Computed values

At the HSE06 level, S_N–Mn_Ga in wurtzite gallium nitride (P6₃mc) (charge 0, spin 5/2, about Cs symmetry, nucleus: S with 3 Ga at 2.23 to 2.25 Å and 1 Mn at 2.33 Å, part of the defect, 2.33 Å from the atom with the most spin) (remark: the isotropic part lacks core polarization) shows a principal ³³S hyperfine value (smallest in size) of 5.24 MHz, a principal ³³S hyperfine value (middle in size) of 5.35 MHz and a principal ³³S hyperfine value (largest in size) of 7.35 MHz.

At the HSE06 level, S on N's site next to a vacancy of N in BN (F-43m) (charge +1, spin 1/2, about Cs symmetry, nucleus: S with 4 B at 1.79 to 1.87 Å, part of the defect, 2.95 Å from the atom with the most spin) (remark: a lower, rearranged state exists; the isotropic part lacks core polarization) shows a principal ³³S hyperfine value (smallest in size) of 6.60 MHz, a principal ³³S hyperfine value (middle in size) of 6.96 MHz and a principal ³³S hyperfine value (largest in size) of 13.1 MHz.

At the HSE06 level, Ta_Hf–S_O in monoclinic hafnia (charge 0, spin 1/2, on the O site with 3 Hf at a mean 2.08 Å, about C1 symmetry, nucleus: S with 1 Ta at 2.32 Å, 2 Hf at 2.38 to 2.53 Å and 1 O at 2.66 Å, part of the defect, 2.32 Å from the atom with the most spin) (remark: the isotropic part lacks core polarization) shows a principal ³³S hyperfine value (smallest in size) of -5.25 MHz, a principal ³³S hyperfine value (middle in size) of -8.15 MHz and a principal ³³S hyperfine value (largest in size) of -9.89 MHz.